First-principles data

interstitial H near the interfaces of the Si(110)/SiO2/HfO2 stack, 1.7 Å into the amorphous SiO2 from interface 4, the lower (110) face of Si against SiO2, bonded to 1 O at charge +1, bonded to 2 Hf at charge -1 / DFT-r2SCAN (remark: one site in one model; shallow levels aren't counted; its depth differs with its charge) / thermodynamically stable charge state with the Fermi level at the Si valence band maximum: 1 e / defect charge state with the Fermi level at the Si conduction band edge: -1 e